Calculated properties

## IrO5Ra2 in Pnma
r²SCAN+rVV10 results
largest atomic moment: 1.00 μB
magnetisation: 0.00 T
lead of parallel spins over the best other order: -70 meV per magnetic atom

## Br40CaHg7Tl24 in I-4m2, (1 0 1) facet
r2SCAN meta-GGA results
surface energy: 0.11 J/m2

## O8PbW2 in P2/c, (0 1 0) facet
r2SCAN meta-GGA results
surface energy: 0.52 J/m2

## Ag2CuY6 in P-62m
r²SCAN+rVV10 results
net moment: 0.32 μB/atom